Calculated properties

monoclinic gadolinium palladium gold selenide Gd2PdAuSe5 (C2/m) was studied in r2SCAN+rVV10, where its density equals 6.85 g/cm³, its energy above competing phases equals 142 meV/atom, its cohesive energy equals 4.54 eV/atom and its states at Fermi level equals 0.02 per eV per atom.
orthorhombic manganese iron fluoride Mn2Fe3F13 (Cmmm) was studied in r2SCAN+U, where its net moment equals 0.00 μB/atom.
orthorhombic copper gold sulfide CuAuS (Cmcm) was studied in AFQMC on cohesion (with the RPA's size correction), where its cohesive energy by AFQMC equals 3.48 eV per atom and its share of the cohesive energy that comes from correlation equals 56 %.
Within DFT-r2SCAN, tetragonal Hf-Rh-Zn compound Hf10Rh4Zn (I4/mmm) is found to have a density of 13.35 g/cm³, an energy above competing phases of -1 meV/atom, a cohesive energy of 6.35 eV/atom and a states at Fermi level of 0.63 per eV per atom.